crystal; space group; system; method; remark; result
β-Si3N4; P63/m; interstitial Fe, in the lowest form on its migration path; hybrid DFT (HSE06); not checked against measurements; "relaxation volume at charge +1, Fermi level at the top of the valence band 1.8 Å3; relaxation volume in charge state +1 with the Fermi level at the conduction band minimum 4.0 Å3"
platinum dialuminide (PtAl2); Fm-3m, no. 225; carbon interstitial defect (C_i), lowest-energy site, C coordinated by 1 Pt and 4 Al, host Pt pushed off lattice sites; DFT (r2SCAN); rough, from a coarse k-mesh; relaxation volume ΔV_rel 9.8 Å3
4H-silicon carbide; P6_3mc, no. 186; substitutional mercury on the silicon site (Hg_Si), lowest-energy configuration for each charge state; DFT (r2SCAN); not checked against measurements; "Ω_rel at q = 0 11.0 Å3; slope of the defect formation energy versus biaxial strain in the (001) plane (tensile positive) for charge state 0 -213 meV/%; slope of defect formation energy vs. axial tensile strain, uniaxial stress in the [100] direction, q = 0 -85 meV/%"
c-silicon; -; carbon–arsenic complex (C_Si–As_Si), lowest-energy configuration for each charge state; DD-r²SCAN; the pair may not be bound; "relaxation volume at charge +1, Fermi level at the top of the valence band -20.9 Å3; relaxation volume in charge state +1 with the Fermi level at the conduction band minimum -23.6 Å3; rate of change of the formation energy with equibiaxial tensile strain in (001), charge +1, Fermi level at the top of the valence band 163 meV/%; lowest slope of formation energy vs. tensile strain among defect orientations, uniaxial stress along [110], charge +1, Fermi level at the valence band maximum 71 meV/%; maximum strain derivative of the defect formation energy over orientations, uniaxial tension along [110], charge state +1, Fermi level at the VBM 82 meV/%"